r2SCAN+U predicts that NiAsO3 in P2_1/c (temperature: 100) (remark: without scattering by spins) has a lattice thermal conductivity along the most conductive direction at 100 K (BTE, r2SCAN+U) of 2.56 W/(m·K), an average lattice thermal conductivity of the isotopically pure crystal at 100 K (BTE, r2SCAN+U) of 1.84 W/(m·K), a κph,a (100 K, r2SCAN+U BTE) of 1.71 W/(m·K), a r2SCAN+U phonon thermal conductivity in the b direction at 100 K from the Boltzmann transport equation of 1.21 W/(m·K) and a phonon thermal conductivity in the c direction at 100 K from the BTE with r2SCAN+U force constants of 2.51 W/(m·K).